Within RPBE on rescaled rev-vdW-DF2 geometries, a single antimony atom substituted into the rhodium lattice 1.2 Å beneath the (110) face (remark: the same calculation in rev-vdW-DF2 missed its lab check on pure metals) is found to have a reaction energy of Sb-for-Rh substitution by SbH3 gas, with 3/2 H2(g) and solid Rh as by-products of -2.06 eV and an impurity segregation energy, E(this site) − E(same site type 5.2 Å deep) of -0.68 eV.
Within r2SCAN+rVV10, the etch step F2(g) → F (on a further Si and a further Si) + F (on the site's own Si), with the surface's Si-Si parted (the first reaction of F2 near the Si-Si back bond of (*Si)2SiF2; once the site has reacted with 1 HF) on Si(100)-(2×1):H with one H on each dimer atom (1.18 nm² supercell) (remark: not checked against measurements) is found to have a reaction energy from the separated reactants to the product of -5.90 eV.
An O atom (bonded to 1 In, 2 Ga and 1 Zn; to 1 In and 2 Ga without the defect; 3.89 Å from the defect) at interstitial H (charge +1; as a hydroxyl; nearest metals Ga at 2.3 Å, Zn at 2.6 Å, Zn at 2.8 Å, Ga at 3.3 Å and In at 3.5 Å) in amorphous InGaZnO4 with a low mass density of 5.24 g cm⁻³ was studied in HSE06 on r2SCAN geometries (remark: such values missed their lab check; a learned potential made the glass), where its ¹⁷O quadrupole coupling constant (C_Q) equals 4.09 MHz.
Within DD-r2SCAN, a Hf_Y center in bixbyite Y2O3 (lowest-energy configuration for each charge state) (remark: not checked against measurements) is found to have a lowest principal value of the elastic dipole tensor for q = -1, EF = E_VBM (positive = expansive) of -4.9 eV, an intermediate principal value of the elastic dipole tensor (positive = expansive) for charge state -1, Fermi level at the VBM of 0.0 eV and a largest principal elastic dipole component, q = -1, Fermi level referenced to and set at the VBM (positive sign for lattice dilation) of 2.3 eV.
The reaction MoO2Cl2 → MoO2Cl* + Cl* at a full inhibitor layer of ethanol (bound by EtOH → C2H5O* + ½ H2; 5.9 per nm²), less one molecule per cell, on bare (110) face of molybdenum (surface cell area 1.54 nm²) was studied in rev-vdW-DF2//r2SCAN+rVV10 (remark: not checked against measurements; an unconfirmed saddle; the reference layer relaxed to a lower form), where its transition-state energy relative to the separated reactants equals -3.82 eV and its activation barrier relative to the adsorbed state equals -0.01 eV.
gaseous MoO(Me-amd)⁻ (triplet, anion of: (N,N'-dimethylacetamidinato)oxomolybdenum) was studied in PBE0-D3(BJ)//ωB97X-D3(BJ) (remark: a ground state's spin is unsure), where its change in electronic energy from triplet to quintet equals 0.12 eV.
Bis(ethylcyclopentadienyl)ruthenium adsorbed on a full inhibitor layer of trimethoxy(phenyl)silane (bound by SiPh(OMe)3 + H* → SiC8H11O2* + CH4O; 2.1 per nm²) on amorphous SiO2 film surface with an areal OH density of 4.1/nm² (surface cell area 1.45 nm²) was studied in optB88-vdW//r2SCAN+rVV10 (remark: not checked against measurements; one patch of a glass that a learned potential made; the slab has a lower form), where its non-dissociative adsorption energy (negative if bound) equals -0.97 eV.
Within rev-vdW-DF2, the reaction Ru(EtCp)* + H* → Ru* + EtCpH* on Ru(10-11) (EtCpH: 1-ethylcyclopentadiene) (remark: the saddle is only one stage's, and another may be higher; DFT didn't follow the whole path) is found to have a breaking Ru-C bond distance at the TS of 3.38 Å, a C–H distance in the transition state, forming bond of 1.13 Å, a ν_imag of the transition state (magnitude, slab frozen) of 88 cm⁻¹, a net atomic Bader charges summed over the adsorbate in the transition state of -0.48 e and a change in forward activation energy on including zero-point energy of 0.02 eV.
Within PBEsol ΔSCF on r2SCAN+rVV10 geometries, a surface Co atom (bonded to 7 Si, and to Zr of the adsorbate; 0.4 Å below the adsorbate-free surface's top heavy atom) beside intact adsorbed ZrCl4 on bare CoSi2(111) slab whose topmost trilayer is Si–Co–Si (surface coverage 0.91 nm⁻²) (remark: its lab check passed, but had no case like this; its calibration, in a metal, may not carry over; at best metastable, as a reacted form is lower) is found to have a Co 2p3/2 binding energy (referenced to the Fermi level, calibrated to one measured line) of 778.73 eV.
One He atom in HfSiO4 glass (most stable location in one simulation box, center-to-nearest-atom distance in undisturbed glass: 3.36 Å, shortest contact: He···O 3.36 Å) was studied in PBE0-D3(BJ) on r2SCAN+rVV10 geometries (remark: not checked against measurements; a learned potential made the glass), where its E_sol (vs. free gas, < 0 if bound) equals -0.06 eV.
Within harmonic transition-state theory on optB88-vdW//rev-vdW-DF2, the reaction SiH2CH3* → SiHCH3* + H* on Si-terminated TaSi2(10-12) (remark: the same calculation in rev-vdW-DF2 missed its lab check on barriers; further bonds break past the saddle) is found to have a log10 of the forward rate constant in s⁻¹ at 200 °C of 12.8, a log10 of the forward rate constant in s⁻¹ at 300 °C of 12.9 and a log10 of the forward rate constant in s⁻¹ at 400 °C of 12.9.
The reaction HfCp(NMe2)3 → Hf(C5H5)(NMe2)2* + NMe2* (HfCp(NMe2)3 = (cyclopentadienyl)tris(dimethylamido)hafnium) at a full inhibitor layer of methanesulfonic acid (bound by MeSO3H → CH3SO3* + ½ H2; 5.4 per nm²), less one molecule per cell, on bare (111) face of copper (supercell area 1.48 nm², p_gas = 10 Pa) was studied in transition-state theory on optB88-vdW//r2SCAN+rVV10 (remark: not checked against measurements; an unconfirmed saddle; the inhibitors move aside, over an unknown barrier; the reference layer relaxed to a lower form; with estimated vibrations), where its common logarithm of the forward reaction rate coefficient (per second, from the adsorbed state) at 250 °C equals -5.5.